{"compound": "(-111)-oriented monoclinic HfO2 after surface hydroxylation (2.3 × 10¹⁴ terminal and 2.3 × 10¹⁴ bridging OH groups/cm²)", "system": "surface Hf atom (bonded to 6 O, and to O of the adsorbate; 1.9 Å below the adsorbate-free surface's top heavy atom; one of 2 alike) beside the adsorbed product of the step W(CO)6 → W(CO)5* + CO, adsorption density 0.76 nm⁻²", "method": "HSE06 ΔSCF on r2SCAN+rVV10 geometries", "remark": "its lab check passed, but had no case like this; its calibration, in a metal, may not carry over; the product may have lower forms; less sure for a transition metal in a compound", "Hf 4f7/2 core-level binding energy (CLBE, from the surface's pre-adsorption vacuum level, aligned to one measured peak) [eV]": 21.50}